- La4SnCSb in Cmcm, #63: r2SCAN La 5d electron count per atom (filled states) 1.9, La 4f electron count per atom (filled states) 0.2, EF-referenced center of mass of the occupied La 4f partial DOS -1.63 eV, Sn 5s electron count per atom (filled states) 1.4, EF-referenced center of mass of the occupied Sn 5s partial DOS -7.01 eV, Sn 5p electron count per atom (filled states) 3.1
- Li9NS3 in Pm-3m, #221: r2SCAN N 2p electron count per atom (filled states) 5.0, occupied N 2p band center relative to the valence band maximum -0.28 eV, S 3p electron count per atom (filled states) 5.4, occupied S 3p band center relative to the valence band maximum -2.41 eV
- Sr3CdO4 in Cmmm: r2SCAN Cd 4d electron count per atom (filled states) 10, occupied Cd 4d band center relative to the valence band maximum -6.58 eV, O 2p electron count per atom (filled states) 5.3, occupied O 2p band center relative to the valence band maximum -0.96 eV
- BaAu5In2 in Pnma, #62: r2SCAN Ba 5p electron count per atom (filled states) 6.0, EF-referenced center of mass of the occupied Ba 5p partial DOS -13.94 eV, Au 5d electron count per atom (filled states) 9.7, EF-referenced center of mass of the occupied Au 5d partial DOS -4.56 eV, In 5s electron count per atom (filled states) 1.4, EF-referenced center of mass of the occupied In 5s partial DOS -5.97 eV
- Cs2TiGe3O9 in P6_3/m, #176: r2SCAN Cs 5p electron count per atom (filled states) 5.9, occupied Cs 5p band center relative to the valence band maximum -6.04 eV, Ti 3d electron count per atom (filled states) 1.9, occupied Ti 3d band center relative to the valence band maximum -2.87 eV, Ge 4s electron count per atom (filled states) 0.5, occupied Ge 4s band center relative to the valence band maximum -7.18 eV
- Rb4Mg3VF12 in Im-3m: r2SCAN+U Rb 4p electron count per atom (filled states) 6.0, occupied Rb 4p band center relative to the valence band maximum -10.87 eV, V 3d electron count per atom (filled states) 3.4, occupied V 3d band center relative to the valence band maximum -0.72 eV, F 2p electron count per atom (filled states) 5.8, occupied F 2p band center relative to the valence band maximum -5.61 eV
- C13H14N2O3 in P-1, #2: r2SCAN+rVV10 N 2p electron count per atom (filled states) 3.5, occupied N 2p band center relative to the valence band maximum -5.12 eV
- Sr2PaNpS6 in P2_1/c, #14: r2SCAN+rVV10 S 3p electron count per atom (filled states) 4.7, occupied S 3p band center relative to the valence band maximum -3.00 eV